Computed values

| Crystal | Symmetry | Theory | Result |
|---|---|---|---|
| Y2GaAlGe | Pmmn, #59 | r²SCAN | electrons per atom (filled shells, Y 4d) 2.0; band centre from the Fermi level (filled shells, Y 4d) -2.03 eV; electrons per atom (filled shells, Ga 4s) 1.1; band centre from the Fermi level (filled shells, Ga 4s) -6.32 eV; electrons per atom (filled shells, Ga 4p) 2.4; band centre from the Fermi level (filled shells, Ga 4p) -2.11 eV |
| Zr4CN3 | Pm-3m, #221 | r²SCAN | electrons per atom (filled shells, Zr 4d) 2.5; band centre from the Fermi level (filled shells, Zr 4d) -4.20 eV; electrons per atom (filled shells, C 2p) 3.3; band centre from the Fermi level (filled shells, C 2p) -3.70 eV; electrons per atom (filled shells, N 2p) 4.2; band centre from the Fermi level (filled shells, N 2p) -5.14 eV |
| CaMg3Zn3 | P63/m, #176 | r²SCAN | electrons per atom (filled shells, Zn 3d) 10; band centre from the Fermi level (filled shells, Zn 3d) -7.48 eV |
| LaRh2SnGe | P4/nmm, #129 | r²SCAN | electrons per atom (filled shells, La 5d) 2.0; band centre from the Fermi level (filled shells, La 5d) -2.57 eV; electrons per atom (filled shells, La 4f) 0.2; band centre from the Fermi level (filled shells, La 4f) -1.82 eV; electrons per atom (filled shells, Rh 4d) 8.4; band centre from the Fermi level (filled shells, Rh 4d) -2.64 eV |
| AgZn3GaS5 | P1, #1 | r²SCAN | electrons per atom (filled shells, Ga 4p) 1.7; electrons per atom (filled shells, S 3p) 5.0; band centre from the valence band top (filled shells, S 3p) -2.89 eV |
| In2CrF6 | P-1, #2 | r²SCAN+U | electrons per atom (filled shells, In 5s) 0.8; band centre from the valence band top (filled shells, In 5s) -5.96 eV; electrons per atom (filled shells, In 5p) 0.8; band centre from the valence band top (filled shells, In 5p) -5.36 eV; electrons per atom (filled shells, Cr 3d) 4.3; band centre from the valence band top (filled shells, Cr 3d) -1.65 eV |
| Ni2Fe3Nb(PO4)6 | R3, #146 | r²SCAN+U | electrons per atom (filled shells, Ni 3d) 8.2; band centre from the valence band top (filled shells, Ni 3d) -2.88 eV; electrons per atom (filled shells, Fe 3d) 5.6; band centre from the valence band top (filled shells, Fe 3d) -5.54 eV; electrons per atom (filled shells, Nb 4d) 2.5; band centre from the valence band top (filled shells, Nb 4d) -4.98 eV |
| Ti3Pt2Si3 | Cmcm | r²SCAN | electrons per atom (filled shells, Ti 3d) 2.9; band centre from the Fermi level (filled shells, Ti 3d) -1.84 eV; electrons per atom (filled shells, Pt 5d) 9.0; band centre from the Fermi level (filled shells, Pt 5d) -4.76 eV; electrons per atom (filled shells, Si 3p) 3.1; band centre from the Fermi level (filled shells, Si 3p) -4.21 eV |